Calculations on a free-standing (010) slab, 4.96 nm thick, of TiSi₂ [Cmcm, orthorhombic] (36 atomic layers, both faces Si-terminated and cut 1.99 Å above the next Ti layer, 300 K, current along [100], by projection on atomic spheres) with r2SCAN yield a layer-resolved ballistic conductance fraction (layer 7 from the top, Ti plane) of 5.6 %, a layer-resolved ballistic conductance fraction (layer 8 from the top, Si plane) of 0.4 %, a layer-resolved ballistic conductance fraction (layer 9 from the top, Si plane) of 0.5 %, a layer-resolved ballistic conductance fraction (layer 10 from the top, Ti plane) of 4.7 %, a layer-resolved ballistic conductance fraction (layer 11 from the top, Si plane) of 1.0 % and a layer-resolved ballistic conductance fraction (layer 12 from the top, Ti plane) of 5.0 %.